First-principles data

Q: What does r2SCAN give for La16RuO16Se3S8 [#8]?
A: The ΔH_f is -3.06 eV per atom.

Q: What does r2SCAN+rVV10, with faces that a learned potential relaxed and DFT didn't give for Ge2Te2S [#43]?
A: The formation energy of a 5 nm nanoparticle from MLIP-relaxed slabs (no DFT relaxation) is -0.063 eV per atom.

Task: estimate the r2SCAN, Reuss's bound at 300 K result for Hf3Nb2Ga3 [P63/mcm].
Answer: Reuss bulk modulus K_R at 300 K (r2SCAN) 142.1 GPa

Task: estimate the PBEsol result for Ta5NbC4 [#12].
Answer: ΔH_f -0.61 eV per atom

Task: estimate the r2SCAN result for CuIn3As2Se2 [P-4m2].
Answer: ΔH_f -0.47 eV per atom

Task: estimate the r2SCAN+rVV10 result for Er2OsCd [#123].
Answer: crystal elongation from the Wulff construction 1, Wulff shape flatness 1.369, Wulff area ratio A_{hkl}/A_total for the dominant form 23 %, weighted surface energy of the Wulff shape 1.53 J/m2, formation energy of a 5-nanometer particle -0.153 eV per atom and degree of sphericity of the equilibrium crystal habit 0.95

Q: What does r2SCAN+rVV10 give for LaIn3S6 [P21/m]?
A: The calculated density is 5.03 g/cc, the decomposition energy (negative if stable) is 17 meV/atom and the atomisation energy per atom is 4.27 eV per atom.
As measured, LaIn3S6 (orthorhombic, Pbam) has a density of 4.1 g/cm³ (directly measured density).

Task: estimate the r2SCAN+U result for ErCrF6 [#149].
Answer: ΔH_f -3.75 eV per atom

Q: What does r2SCAN+rVV10 give for Nb2PtTe6 [#12]?
A: The cell volume per atom is 26.6 Å3/atom.

Q: What does r2SCAN give for Li3YCu8 [#156]?
A: The cell volume per atom is 14.2 Å3/atom.

Q: What does r2SCAN+D4 give for Ag4Ta7NbF48 [#1] (remark: the magnetic order is undecided)?
A: The net spin moment is 0.07 μB/atom.

Q: What does r2SCAN give for Sc4N3 [#166]?
A: The compression modulus is 143 GPa.

Q: What does r2SCAN give for interstitial He in Cu2ZrSn [P63/mmc]?
A: The binding energy E_b of one inserted He atom is -2.73 eV, the excess volume of the cell with one added He atom over the pristine cell is 7.5 Å^3 and the change in total magnetization of the cell upon insertion of one He atom is 0.00 Bohr magnetons.

Task: estimate the HSE06 result for Ba3ZnTiWO9 [#156] (remark: without LO-TO splitting).
Answer: highest optical phonon frequency at Γ 825 1/cm

Task: estimate the the study of adsorption in BEEF-vdW (on RPBE's structures) result for the (001) surface of Mn2RhSn3 [Cmmm].
Answer: standard deviation of the oxygen adsorption energy over the BEEF-vdW ensemble 0.21 eV

Task: estimate the r2SCAN result for the (201) surface of Pr2Ni2In [P4/mbm].
Answer: r²SCAN ΔE_ads(O) -1.67 eV, r²SCAN ΔE_ads(C) 1.91 eV and carbon adsorption energy minus oxygen adsorption energy with the r2SCAN meta-GGA functional 3.58 eV

Q: What does r2SCAN give for the (111) facet of lanthanum orthotantalate (LaTaO4) [#125]?
A: The surface formation energy is 0.90 J/m2.

Task: estimate the PBEsol result for V4SiC2 [#63].
Answer: compression modulus 246 GPa

Q: What does r2SCAN+rVV10 give for a KV2Te3(10-2) slab [#11]?
A: The surface formation energy is 0.65 J/m2.

Task: estimate the r2SCAN result for triiron aluminide (Fe3Al) [#166].
Answer: elastic shear modulus 80 GPa and elastic modulus 207 GPa
In experiments on Fe3Al (D03, Fm-3m), the Young's modulus is 141 GPa (298 K).

Task: estimate the r2SCAN+rVV10 result for a KPt4Ge2(201) slab [#136].
Answer: surface formation energy 1.25 J/m2

Task: estimate the RPBE result for Hf4TaOs5 [#123].
Answer: RPBE ΔE_ads(*H) -1.00 eV, energy of adsorption of OH (GGA-RPBE) -1.461 eV and RPBE ΔΔE_ads (H − OH) 0.46 eV

Task: estimate the rev-vdW-DF2 result for alpha-platinum(IV) oxide [#164].
Answer: calculated density 10.67 g/cc and decomposition energy (negative if stable) 48 meV/atom
In the lab, PtO2 (P-3m1) shows a density of 10.2 g/cm³.

Task: estimate the r2SCAN result for AgNb2Se4 [Pnma].
Answer: elastic shear modulus 26 GPa and elastic modulus 67 GPa